We ran PBEsol on SrCu2GeS4 [P3221] (+1.5% uniaxial strain along [11-20]) and found that its energy difference ΔE with respect to the unstrained lattice is 0.965 meV atom⁻¹ and its uniaxial stress σ (positive in tension) is 1.206 GPa. When Sc3CoRh2Pt6 [C2/m] (-2.4% biaxial strain in the (001) plane) is calculated with r2SCAN (remark: doubtful), the energy difference ΔE with respect to the unstrained lattice is 24.76 meV atom⁻¹. We ran MACE-MPA-0 (machine-learned potential) on tetragonal intermetallic Ti$_5$Al$_{11}$ [P4mm, no. 99] (+2.4% uniaxial strain along [110]) and found that its energy difference ΔE with respect to the unstrained lattice is 5.549 meV atom⁻¹ and its uniaxial stress σ (positive in tension) is 4.535 GPa. We ran vdW-DF-cx on chalcopyrite-type CuPN$_2$ (+0.8% biaxial strain in the (100) plane) and found that its energy difference ΔE with respect to the unstrained lattice is 1.161 meV atom⁻¹ and its average in-plane stress (tensile positive) is 2.381 GPa.